Computed values

## gaseous TiCl3(Me-amd), name: trichloro(N,N'-dimethylacetamidinato)titanium
ωB97M-V//ωB97X-D3(BJ) results
change in cation energy upon geometry optimization from the neutral structure: -0.53 eV
ΔE_relax (anion, neutral geometry → anion geometry): -0.54 eV

## gaseous ScCl2(OtBu), name: (tert-butoxo)dichloroscandium
ωB97M-V//ωB97X-D3(BJ) results
change in cation energy upon geometry optimization from the neutral structure: -0.78 eV
ΔE_relax (anion, neutral geometry → anion geometry): -0.26 eV

## gaseous BMe2(NC4H8), name: dimethyl(pyrrolidino)borane
ωB97M-V//ωB97X-D3(BJ) results
change in cation energy upon geometry optimization from the neutral structure: -0.41 eV

## gaseous PtCl2(PMe3), name: dichloro(trimethylphosphine)platinum
ωB97M-V//ωB97X-D3(BJ) results
change in cation energy upon geometry optimization from the neutral structure: -0.24 eV
ΔE_relax (anion, neutral geometry → anion geometry): -0.49 eV